First-principles data

We ran LDA on r2SCAN+rVV10 geometries on a shorted thin-film capacitor of wurtzite-structured Al₀.₆₇Sc₀.₃₃N(0001) with Ti-terminated TiN(111) as top and bottom electrodes (8 cation planes thick, ordered alloy with zigzag chains of the rarer cation, rock-salt TiN strained to fit the film, abrupt single-domain model, with Nb in place of the metal of the electrode's first plane at its top interface) (remark: not checked against measurements; the electrode is strained by up to 5.6%; such voltages were far off in lab checks, mostly with the wrong sign) and found that its built-in bias Vbi (TE minus BE electron barrier, D = 0) is -0.04 V. When a shorted capacitor of polar (Pca21) Hf0.5Zr0.5O2 (111) between Ru(0001) electrodes (6 cation planes thick, ordered alloy, hcp Ru strained to fit the film, abrupt single-domain model, polarization counted from cubic fluorite, with Pt in place of the metal of the electrode's first plane at its top interface) is calculated with PBEsol on r2SCAN+rVV10 geometries (remark: not checked against measurements; such voltages were far off in lab checks, mostly with the wrong sign), the built-in bias Vbi (TE minus BE electron barrier, D = 0) is 0.26 V. When a polar o-phase (Pca21) Hf₀.₅Zr₀.₅O₂ (111) layer between two grounded Ir (111) contacts (6 cation planes thick, ordered alloy, fcc Ir strained to fit the film, abrupt single-domain model, polarization counted from cubic fluorite, with 1/2 F added for each outermost cation at its top interface) is calculated with RPBE on r2SCAN+rVV10 geometries (remark: not checked against measurements; such voltages were far off in lab checks, mostly with the wrong sign), the built-in bias Vbi (TE minus BE electron barrier, D = 0) is 0.13 V. We ran RPBE on r2SCAN+rVV10 geometries on a zero-bias MIM junction of FE Hf₀.₅Zr₀.₅O₂(001) (Pca2_1) with W(110) on both sides (t = 8 cation layers, cation-ordered, W (bcc) strained to lattice-match the film, abrupt monodomain model, P = 0 for cubic fluorite, 1/2 excess O per outermost cation site at the upper interface) (remark: not checked against measurements; such voltages were far off in lab checks, mostly with the wrong sign) and found that its built-in bias Vbi (TE minus BE electron barrier, D = 0) is -0.20 V. When a shorted capacitor of polar (Pca21) HfO2 (001) between Ti-ended TiN(111) electrodes (8 cation planes thick, rock-salt TiN strained to fit the film, abrupt single-domain model, polarization counted from cubic fluorite, with 1 O added for each outermost cation at its top interface) is calculated with r2SCAN+rVV10 (remark: not checked against measurements; such voltages were far off in lab checks, mostly with the wrong sign), the built-in bias Vbi (TE minus BE electron barrier, D = 0) is -0.03 V. We ran PBEsol on r2SCAN+rVV10 geometries on a zero-bias MIM junction of FE Hf₀.₅Zr₀.₅O₂(001) (Pca2_1) with Mo(110) on both sides (8 cation layers thick, ordered cation sublattice, bcc Mo matched to the film's in-plane cell, single-domain model with abrupt interfaces, polarization taken relative to cubic fluorite, W-substituted first electrode plane at the top interface) (remark: not checked against measurements; such voltages were far off in lab checks, mostly with the wrong sign) and found that its built-in bias Vbi (TE minus BE electron barrier, D = 0) is 0.16 V. When a shorted capacitor of polar (Pca21) Hf0.5Zr0.5O2 (111) between Pt(111) electrodes (6 cation planes thick, ordered alloy, fcc Pt strained to fit the film, abrupt single-domain model, polarization counted from cubic fluorite, with Y in place of all the outermost cations and 1/2 O removed for each outermost cation at its top interface) is calculated with LDA on r2SCAN+rVV10 geometries (remark: not checked against measurements; an electrode reconstructed; such voltages were far off in lab checks, mostly with the wrong sign), the built-in bias Vbi (TE minus BE electron barrier, D = 0) is 0.69 V. We ran LDA on r2SCAN+rVV10 geometries on a polar tetragonal (P4mm) PbZr₀.₅Ti₀.₅O₃(001) slab between the (001) faces of two short-circuited iridium electrodes (16 cation planes thick, ending in (Zr,Ti)O2 below and PbO above, ordered alloy, fcc Ir strained to fit the film, abrupt single-domain model) (remark: not checked against measurements; a band edge is near the Fermi level in r2SCAN+rVV10, so carriers may spill into the film; such voltages were far off in lab checks, mostly with the wrong sign) and found that its built-in bias Vbi (TE minus BE electron barrier, D = 0) is 0.72 V. When a zero-bias MIM junction of FE ZrO₂(111) (Pca2_1) with Ru(0001) on both sides (6 cation planes thick, hcp Ru strained to fit the film, abrupt single-domain model, polarization counted from cubic fluorite, with 1/2 O removed and 1/2 N added for each outermost cation at its top interface) is calculated with RPBE on r2SCAN+rVV10 geometries (remark: not checked against measurements; such voltages were far off in lab checks, mostly with the wrong sign), the built-in bias Vbi (TE minus BE electron barrier, D = 0) is -0.19 V. We ran RPBE on r2SCAN+rVV10 geometries on a shorted capacitor of wurtzite Al0.67Sc0.33N (0001) on Pt(111) and under Ti(0001) (8 cation planes thick, ordered alloy with zigzag chains of the rarer cation, fcc Pt and hcp Ti strained to fit the film, single domain) (remark: not checked against measurements; an electrode reconstructed; an interface reacted; such voltages were far off in lab checks, mostly with the wrong sign) and found that its built-in bias Vbi (TE minus BE electron barrier, D = 0) is -0.79 V. When a zero-bias MIM junction of FE HfO₂(001) (Pca2_1) with W(110) on both sides (8 cation planes thick, bcc W strained to fit the film, abrupt single-domain model, polarization counted from cubic fluorite, with 1/2 H added for each outermost cation at its top interface) is calculated with RPBE on r2SCAN+rVV10 geometries (remark: not checked against measurements; such voltages were far off in lab checks, mostly with the wrong sign), the built-in bias Vbi (TE minus BE electron barrier, D = 0) is 0.01 V. When a w-Al₀.₆₇Sc₀.₃₃N(0001) capacitor (Mo(110) electrodes, shorted, V = 0) (8 cation planes thick, ordered alloy with zigzag chains of the rarer cation, bcc Mo strained to fit the film, single domain, with In in place of all the outermost cations at its top interface) is calculated with LDA on r2SCAN+rVV10 geometries (remark: not checked against measurements; an interface reacted; such voltages were far off in lab checks, mostly with the wrong sign), the built-in bias Vbi (TE minus BE electron barrier, D = 0) is 0.15 V. When a shorted capacitor of polar (Pca21) Hf0.5Zr0.5O2 (001) between O-ended RuO2(100) electrodes (8 cation planes thick, ordered alloy, rutile RuO2 strained to fit the film, abrupt single-domain model, polarization counted from cubic fluorite, with 1/2 O added for each outermost cation at its top interface) is calculated with RPBE on r2SCAN+rVV10 geometries (remark: not checked against measurements; sensitive to spin; such voltages were far off in lab checks, mostly with the wrong sign), the built-in bias Vbi (TE minus BE electron barrier, D = 0) is 1.34 V. We ran LDA on r2SCAN+rVV10 geometries on an MFM capacitor at V = 0 (film: Pca21 Hf₀.₅Zr₀.₅O₂ (001), both electrodes: TiN (111) with Ti termination) (8 cation planes thick, ordered alloy, rock-salt TiN strained to fit the film, abrupt single-domain model, polarization counted from cubic fluorite, with Zr in place of all the outermost cations at its top interface) (remark: not checked against measurements; a band edge may be pinned at the Fermi level; electrons in the film probably pin an interface's barrier; such voltages were far off in lab checks, mostly with the wrong sign) and found that its built-in bias Vbi (TE minus BE electron barrier, D = 0) is 0.08 V. We ran RPBE on r2SCAN+rVV10 geometries on a polar tetragonal (P4mm) PbZr₀.₅Ti₀.₅O₃(001) slab between the (001) faces of two short-circuited nickel electrodes (16 cation planes thick, ending in (Zr,Ti)O2 below and PbO above, ordered alloy, fcc Ni strained to fit the film, single domain) (remark: not checked against measurements; an interface reacted; carriers spilled into the film in r2SCAN+rVV10, so barriers and fields reflect a pinned band edge, not the interface; such voltages were far off in lab checks, mostly with the wrong sign) and found that its built-in bias Vbi (TE minus BE electron barrier, D = 0) is 0.44 V. When an MFM capacitor at 0 V (ferroelectric: Pca21 Hf₀.₅Zr₀.₅O₂ (001), both electrodes: Si-terminated CoSi₂ (001)) (8 cation planes thick, ordered alloy, fluorite-type CoSi2 strained to fit the film, abrupt single-domain model, polarization counted from cubic fluorite, with 1/2 O removed and 1/2 N added for each outermost cation at its top interface) is calculated with RPBE on r2SCAN+rVV10 geometries (remark: not checked against measurements; the electrode is strained by up to 5.1%; such voltages were far off in lab checks, mostly with the wrong sign), the built-in bias Vbi (TE minus BE electron barrier, D = 0) is 0.19 V.